{"compound": "the reaction N2H4* → 2 NH2* on Ru(10-11)", "method": "harmonic transition-state theory on RPBE//rev-vdW-DF2", "200 °C forward rate constant, log10(k/s⁻¹)": 9.4, "300 °C forward rate constant, log10(k/s⁻¹)": 10.0, "400 °C forward rate constant, log10(k/s⁻¹)": 10.5, "log10 of the reverse reaction rate per site in s⁻¹ at unit coverages and 300 °C": -8.0, "common logarithm of the reaction probability per molecule striking the surface from the gas at 300 °C": -0.1}
{"compound": "gas-phase reaction Al(SH)3 → Al(SH)2 + SH", "method": "a collision-limit estimate on CCSD(T)//PBE0-D3(BJ)", "remark": "not checked against measurements", "log10 of the upper limit to the high-pressure-limit rate constant (s⁻¹) at 200 °C": -24.6, "log10 of the upper limit to the high-pressure-limit rate constant (s⁻¹) at 300 °C": -17.2, "log10 of the upper limit to the high-pressure-limit rate constant (s⁻¹) at 400 °C": -12.1}
{"compound": "gaseous OsI2", "system": "name: osmium diiodide", "method": "ωB97X-D3(BJ)", "center-to-ligand Os-I separation [angstrom]": 2.514, "angle I-Os-I [degrees]": 180}
{"compound": "GaInO4Zn", "space_group": "P2/m, monoclinic", "system": "Sc atom occupying a Ga lattice site (Sc(Ga)), Ga and Zn ordered in rows, charge 0, atom: O with 1 Ga at 1.87 Å, 2 Zn at 1.97 to 2.33 Å and 1 Sc at 2.01 Å, 2.0 Å from the defect", "method": "PBEsol ΔSCF on r2SCAN geometries", "remark": "such values missed their lab check", "O 1s BE shift referenced to the same crystallographic site in the pristine host [eV]": -0.25, "O 1s BE shift referenced to the mean over O sites in the pristine host [eV]": 0.01}
{"compound": "amorphous In-Ga-Zn oxide (In:Ga:Zn = 1:3:2)", "system": "Zn atom (bonded to 5 O at 1.93 to 2.16 Å), defect-free, quenched sample 2", "method": "LAK on r2SCAN geometries", "remark": "such values missed their lab check; a learned potential made the glass", "C_Q (e²qQ/h) of ⁶⁷Zn [MHz]": 8.7}
{"compound": "clean Mo(110) surface", "system": "reaction Ru(EtCp)2 → C14H17Ru* + H* (by C-H scission; Ru(EtCp)2 = bis(ethylcyclopentadienyl)ruthenium) at a full inhibitor layer of acetylacetone (enol) (bound by Hacac → C5H7O2* + ½ H2; 3.3 per nm²), lateral cell area 1.54 nm², under 10 Pa of gas", "method": "transition-state theory on optB88-vdW//r2SCAN+rVV10", "remark": "not checked against measurements; with estimated vibrations", "Arrhenius activation energy at 250 °C, relative to the adsorbed state [eV]": 2.38, "log10 of the first-order rate constant for reaction of the adsorbed species, in s⁻¹, at 250 °C": -10.0, "log10 of the backward rate constant (s⁻¹) at 250 °C": 6.2, "log10 of the reaction probability at 250 °C": -21.5}
{"compound": "the aqueous cleavage of the Si-O bond of Si(NH2)2(OH)-OSiH3 (a cluster model of silicon oxynitride) by H3PO4", "system": "3 further explicit waters, etchant at 1 mol/L, associative path", "method": "ωB97M-V/SMD//B3LYP-D4", "remark": "this method missed its lab check", "electronic energy of the third intermediate (an adduct) with respect to the isolated reactants [kJ/mol]": -138.1, "electronic energy of the fourth transition state relative to the separated reactants (2 H transfers) [kJ/mol]": -92.7, "ΔE(INT4, adduct) vs. separated reactants [kJ/mol]": -96.5, "TS5 electronic energy for the Si–O scission step referenced to the reactants at infinite separation [kJ/mol]": -74.1, "electronic energy of the post-reaction complex with respect to the separated reactants [kJ/mol]": -70.2}
{"compound": "P21/c monoclinic phase of HfO2 with Ti dopants occupying 6.25% of cation sites", "system": "film constrained in plane to the (111) net of the polar phase, biaxially strained by +1%, own lowest-energy orientation, alloy modeled by one Hf30Ti2O64 SQS", "method": "LDA", "remark": "not checked against measurements; the monoclinic phase is strongly distorted", "short lattice constant of the pseudocubic cell [angstrom]": 5.004, "intermediate pseudocubic lattice parameter [angstrom]": 5.113, "longest cell edge in the pseudocubic setting [angstrom]": 5.349}
{"compound": "bare WC(0001), ending in W", "system": "H2 adsorbed, lateral cell area: 0.88 nm²", "method": "r2SCAN+rVV10", "change in the cell's dipole moment on adsorption (positive if its positive end points outward) [e Å]": 0.09, "Δφ on adsorption [eV]": -0.19, "shift in the adsorption energy due to zero-point vibrations [eV]": 0.12, "ΔS_ads (harmonic, 250 °C, 1 bar) [J/(mol K)]": -106}
{"compound": "the gas-phase dissociative ionization e⁻ + GeCl3(OMe) → GeCl3 + OCH3⁺ (rearranged) + 2 e⁻", "method": "B2GP-PLYP-D3(BJ)//ωB97X-D3(BJ)", "remark": "not checked against measurements", "0 K thermochemical threshold energy [eV]": 10.87}
{"compound": "OH-terminated amorphous SiO2 (4.1 OH nm⁻²)", "system": "SiH4 adsorbed, lateral cell area: 1.45 nm²", "method": "optB88-vdW//r2SCAN+rVV10", "remark": "not checked against measurements; one patch of a glass that a learned potential made; the slab has a lower form", "energy of molecular adsorption, with negative values meaning bound [eV]": -0.44}
{"compound": "O interstitial in amorphous In-Ga-Zn-O (In:Ga:Zn = 1:4:1)", "system": "at a site where it rests at charge 0 as a peroxide ion, with O bonded to In at 2.17 Å, In at 2.23 Å, and O bonded to Ga at 1.93 Å, Ga at 2.02 Å, Fermi level at the conduction band minimum, against ½O2", "method": "HSE06", "remark": "a learned potential made the glass; not checked against measurements, and a related check on crystals missed; one site in one model", "E^f (q = 0) [eV]": 0.97, "E^f (q = -2) [eV]": -1.26}
{"compound": "layered hexagonal (held flat) Al0.67Sc0.33N with La on 16.7% of the cation sites", "system": "clamped to the wurtzite phase's (0001) plane at +3% biaxial strain, one quasi-random Al24Sc16La8N48 cell", "method": "r2SCAN+rVV10", "remark": "not checked against measurements", "unit-cell parameter a [angstrom]": 3.519, "unit-cell parameter c [angstrom]": 4.668}
{"compound": "amorphous Al2O3 with 7.2 OH per nm²", "system": "dicarbonyl(cyclopentadienyl)(ethyl)ruthenium adsorbed, 1.11 nm² cell, gas at 10 Pa", "method": "transition-state theory on optB88-vdW//r2SCAN+rVV10", "remark": "not checked against measurements; includes a surface proton's move; one patch of a glass that a learned potential made; the slab has a lower form", "log10 of the equilibrium fractional coverage by the intact molecule at 250 °C, ignoring reactions": -5.3}
{"compound": "wurtzite GaN", "space_group": "P63mc, hexagonal", "system": "complex formed by a vacancy on the N sublattice and an As atom occupying a N lattice site (V(N)–As(N)), charge 0, spin 1/2, about Cs symmetry, nucleus: Ga with 4 N at 1.92 to 1.94 Å, 6.19 Å from the atom with the most spin", "method": "HSE06", "remark": "the isotropic part lacks core polarization", "gallium-69 hyperfine parameter along the principal axis of weakest coupling [MHz]": 51.4, "⁶⁹Ga A-tensor eigenvalue of intermediate magnitude [MHz]": 51.6, "⁶⁹Ga principal hyperfine coupling constant (largest in magnitude) [MHz]": 66.4}
{"compound": "aqueous cleavage of the Zn-O bond of Zn(OH)(H2O)2-OSn(OH)3 (a cluster model of an oxide of In, Ga, Zn or Sn, such as IGZO or ITO) by oxalic acid", "system": "pathway with the entering group first bound to the metal, at 1 M etchant with 3 more explicit waters", "method": "ωB97M-V/SMD//B3LYP-D4", "remark": "this method missed its lab check; the vibrations don't confirm a saddle; includes the metal's uptake of water; the metal may hold too few waters; forms with a further bridge, which can be much lower, were left out", "ΔG(separated reactants → transition state 2) for forming the Zn–O bond at 25 °C [kJ/mol]": -95.3}